First-principles data

With rev-vdW-DF2, we obtain for the dissociation of adsorbed CH3CH2CHCH2 into adsorbed CH3CHCHCH2 and H on Mo(110) (remark: not checked against measurements) an energy of reaction with all species adsorbed separately of -0.60 eV.
Calculations on the dissociation step CHNH(a) → CH(a) + NH(a) on the Si-terminated (10-11) slab of hexagonal MoSi2 with rev-vdW-DF2 (remark: not checked against measurements) yield an energy of reaction with all species adsorbed separately of -0.34 eV.
With rev-vdW-DF2, we obtain for cyclo[CH(SiCl3)CHCHCHCH]_ads → cyclo[CH(SiCl2)CHCHCHCH]_ads + Cl_ads at the Co/Si-terminated CoSi2(110) surface (remark: not checked against measurements) an energy of reaction with all species adsorbed separately of -0.81 eV.
With optB88-vdW//rev-vdW-DF2, we obtain for CH2CH* → CH2C* + H* on Al/Rh-terminated RhAl(110) (remark: not checked against measurements) an energy of reaction with all species adsorbed separately of 0.12 eV.
With optB88-vdW//r2SCAN+rVV10, we obtain for the reaction N-H* + Hf(NMe2)4 → N-Hf(NMe2)3* + HNMe2 (Hf(NMe2)4 = tetrakis(dimethylamido)hafnium) on AlN(0001) with 0.75 ML NH2 + 0.25 ML NH3 on the surface Al atoms (1.00 nm² surface unit cell) (remark: not checked against measurements; includes a surface proton's move; the polar slab has an unscreened field) an overall reaction energy, separated reactants to separated products of -1.22 eV.
With optB88-vdW//r2SCAN+rVV10, we obtain for the reaction OH* + CF3COOH → O2CCF3* + H2O on methylated a-SiO2 slab modeling SiOCH, bearing 2.8 Si-CH3 groups and 1.4 OH groups per nm² (1.45 nm² surface unit cell) (remark: not checked against measurements; one patch of a glass that a learned potential made; the slab may have a lower form) a reaction energy before product desorption, relative to the separated reactants of -0.49 eV, an overall reaction energy, separated reactants to separated products of -0.07 eV and an energy of desorption of the volatile product of 0.41 eV.
Calculations on splitting of CH2CO* into co-products CH2* and CO* on the (10-11) face of ruthenium with r2SCAN+rVV10//rev-vdW-DF2 (remark: not checked against measurements) yield an energy of reaction with all species adsorbed separately of -0.55 eV.
Calculations on the dissociation of adsorbed BH3 into adsorbed BH2 and H on Ni(111) with RPBE//rev-vdW-DF2 (remark: not checked against measurements) yield an energy of reaction with all species adsorbed separately of -0.08 eV.
With optB88-vdW//rev-vdW-DF2, we obtain for the reaction Ni(CH3N(CH3)CH2C(CH3)O)(dmap)* → Ni(dmap)* + CH3N(CH3)CH2C(CH3)O* on Ni-terminated δ-Ni2Si(100) (axes b < a < c) (dmap: 1-dimethylamino-2-propoxide) (remark: this method puts whole depositions too far uphill) an energy of reaction with all species adsorbed separately of -0.72 eV.
Calculations on CH2C(NH2)NH2* → CH2C(NH)NH2* + H* on Ni/Si-terminated NiSi(111) with r2SCAN+rVV10//rev-vdW-DF2 (remark: not checked against measurements) yield an energy of reaction with all species adsorbed separately of -0.55 eV.
With rev-vdW-DF2, we obtain for the reaction HCOOH* → HCO* + OH* on Co(0001) (remark: not checked against measurements) an energy of reaction with all species adsorbed separately of -0.39 eV.
With rev-vdW-DF2, we obtain for scission of SiHF2* into SiHF* and F* on Si-terminated MnP-type RhSi(011) (cell axes ordered b < a < c) (remark: not checked against measurements) an energy of reaction with all species adsorbed separately of -0.17 eV.
Calculations on NH2(a) → NH(a) + H(a) on the Si-terminated (112) face of the tetragonal polymorph of WSi2 with optB88-vdW//rev-vdW-DF2 (remark: not checked against measurements) yield an energy of reaction with all species adsorbed separately of -0.11 eV.
Calculations on the dissociation of adsorbed Cp into adsorbed cyclo[CCHCHCHCH] and an adsorbed H atom on the Si-terminated NiSi2(111) surface with r2SCAN+rVV10//rev-vdW-DF2 (remark: not checked against measurements) yield an energy of reaction with all species adsorbed separately of -0.07 eV.
With optB88-vdW//r2SCAN+rVV10, we obtain for the reaction SiMe3(OMe) → SiMe3* + OMe* (with further changes of bonds; SiMe3(OMe) = methoxytrimethylsilane) on amorphous HfO2 with 6.7 OH per nm² (1.19 nm² cell) (remark: not checked against measurements; one patch of a glass that a learned potential made; other bonds change too) a reaction energy before product desorption, relative to the separated reactants of -1.50 eV.
Calculations on splitting of CF3CO* into co-products CF3* and CO* on the (111) face of rhodium with RPBE//rev-vdW-DF2 (remark: not checked against measurements) yield an energy of reaction with all species adsorbed separately of -0.99 eV.
With HSE06-D3(BJ)//r2SCAN+rVV10, we obtain for the reaction SiCl2(g) → SiCl2* (addition to dangling bonds; one Si atom bonds to the bare site) at a bare Si atom on otherwise H-terminated 4H-SiC(11-20) (next to an H-covered C atom, in-plane cell area 1.07 nm²) (remark: not checked against measurements) an E(product) − E(separated reactants) of -2.15 eV.
With rev-vdW-DF2//r2SCAN+rVV10, we obtain for the etch step F2(g) → 2 F (each on 1 Ge) (F2 breaking its F-F bond) on bare Ge(100), with buckled dimers (p(2×2)) (1.28 nm² cell) (remark: not checked against measurements) an energy change on forming the product from the separated reactants of -7.01 eV.
With optB88-vdW//r2SCAN+rVV10, we obtain for the reaction [C5H4N]* + HfCp2Me2 → Me* + [C5H4N]Hf(C5H5)2Me* (HfCp2Me2 = bis(cyclopentadienyl)dimethylhafnium) at a full inhibitor layer of pyridine (bound by pyridine → C5H4N* + ½ H2; 4.7 per nm²) on clean W(110) (1.48 nm² surface unit cell) (remark: not checked against measurements) a reaction energy before product desorption, relative to the separated reactants of 1.71 eV.
Calculations on the dissociation of cyclo[C(CH2)CCHCHCH]* into cyclo[C(CH2)CCCHCH]* and H* on Sc/Si-terminated ScSi(010) (c < a < b setting) with RPBE//rev-vdW-DF2 (remark: not checked against measurements) yield an energy of reaction with all species adsorbed separately of 0.39 eV.
With r2SCAN+rVV10, we obtain for the reaction N-H* + Ru(tmm)(CO)3 → N-Ru(CO)3(tmm·H)* (Ru(tmm)(CO)3 = tricarbonyl(trimethylenemethane)ruthenium) at a full inhibitor layer of butylamine (bound by BuNH2 → C4H11N*; 1.7 per nm²) on amorphous Si3N4 film surface with NH2 and NH site densities of 4.3 and 4.3 nm⁻², respectively (1.16 nm² surface unit cell) (remark: not checked against measurements; its edge-sharing tetrahedra may be unusually reactive; one patch of a glass that a learned potential made; other bonds change too; the slab has a lower form) a reaction energy before product desorption, relative to the separated reactants of -0.86 eV.
Calculations on the reaction Si-H* + Hf(NEtMe)4 → Si-NEtMe* + HfH(NEtMe)3 (Hf(NEtMe)4 = tetrakis(ethylmethylamido)hafnium) on Si(100)-(2×1):H with one H per dimer atom (1.18 nm² surface unit cell) with HSE06-D3(BJ)//r2SCAN+rVV10 (remark: not checked against measurements) yield a reaction energy before product desorption, relative to the separated reactants of -0.70 eV, an overall reaction energy, separated reactants to separated products of 0.31 eV and an energy of desorption of the volatile product of 1.01 eV.
Calculations on the reaction Ru(acac)(CO)2* → Ru(CO)2* + acac* on Ru/Si-terminated CsCl-type RuSi(110) (acac: acetylacetonate) with optB88-vdW//rev-vdW-DF2 (remark: this method puts whole depositions too far uphill) yield an energy of reaction with all species adsorbed separately of 0.41 eV.
Calculations on the reaction CH3C(C)CH3* → CH3C(C)CH2* + H* on Al-terminated γ-TiAl(110) with r2SCAN+rVV10//rev-vdW-DF2 (remark: not checked against measurements; the slab's lower magnetic state isn't used) yield an energy of reaction with all species adsorbed separately of -0.17 eV.